First-principles data

We ran DFT-r2SCAN on In3 Mo1 Pt12 (P4/mmm) and found that its density of states within about 0.4 eV of the Fermi level is 0.586 states/eV per atom.
We ran BEEF-vdW on a neutral Zr vacancy (site 2 of 2) in Zr3In (I4/mmm) (36-atom cell) and found that its density of states within about 0.4 eV of the Fermi level is 1.031 states/eV per atom.
We ran r²SCAN+SOC on Pt2 Te1 (P63/mmc) and found that its density of states within about 0.4 eV of the Fermi level is 0.459 states/eV per atom.
We ran rev-vdW-DF2 on Ge1 Pt2 Y1 (P63/mmc) and found that its density of states within about 0.4 eV of the Fermi level is 0.405 states/eV per atom.
When zinc on the aluminum site (10-fold site) in Al3 Nb2 (Fdd2) (sublattice concentration 1/18) is calculated with DFT-PBEsol, the density of states within about 0.4 eV of the Fermi level is 0.519 states/eV per atom.
We ran WC on nickel on the aluminum site (site 2 of 3) in Al6 Ga2 Sr1 (P4/mmm) (sublattice concentration 1/24) (remark: doubtful) and found that its density of states within about 0.4 eV of the Fermi level is 0.402 states/eV per atom.
When As2 N1 Ru2 Sr2 (C2/m) is calculated with DFT-HSE06, the density of states within about 0.4 eV of the Fermi level is 0.384 states/eV per atom.
When ruthenium on the cobalt site (13-fold site) in Co4 Pd1 Ti5 (P4/mmm) (sublattice concentration 1/16) is calculated with DFT-r2SCAN, the density of states within about 0.4 eV of the Fermi level is 0.785 states/eV per atom, the spin polarisation near the Fermi level is 35.99 % and the largest spin moment on one atom is 1.472 μB.